Crystal & Symmetry & Theory & Remark & Mixing enthalpy with respect to P3m1 Sn4S5Se3 and P3m1 Sn4Te5Se3 [meV/atom] \\
\hline
Sn4Te2S3Se3 & P3m1 & rVV10 & doubtful: the cell and its end members may not have kept one structure & 24.58 \\